DFT results

Within HSE06, tetragonal MgCuCsSe₂ (space group I-4m2) is found to have a ΔE_f of -1.1 eV/atom.